Computed values

r2SCAN predicts that the carbon–nitrogen complex (C<sub>O</sub>–N<sub>O</sub>) in alpha-quartz O<sub>2</sub>Si (P3<sub>2</sub>21, No. 154) (remark: C_O–N_O(-1) has rearranged away from the named sites; C_O–N_O(-1) may not be converged) has a metastable transition level above valence band (-1/-2) of 5.81 eV.
r2SCAN gives an yttrium vacancy (V<sub>Y</sub>) in C-type O<sub>3</sub>Y<sub>2</sub> a metastable transition level above valence band (0/-1) of 1.22 eV, a metastable transition level above valence band (-1/-2) of 0.85 eV and a metastable transition level above valence band (-2/-3) of 0.88 eV.
HSE06 predicts that the niobium–nitrogen complex (Nb<sub>Hf</sub>–N<sub>i</sub>) in monoclinic HfO<sub>2</sub> (remark: Nb_Hf–N_i(-2) can rearrange into a lower defect; Nb_Hf–N_i can rearrange into a lower defect) has a metastable transition level above valence band (-1/-2) of 2.79 eV and a metastable transition level below conduction band (-1/-2) of 2.89 eV.
r2SCAN gives the aluminum–nitrogen complex (Al<sub>Mg</sub>–N<sub>O</sub>) in MgO (Fm-3m, No. 225) (remark: Al_Mg–N_O(+4) may not be converged) a metastable transition level above valence band (+4/+3) of -0.68 eV.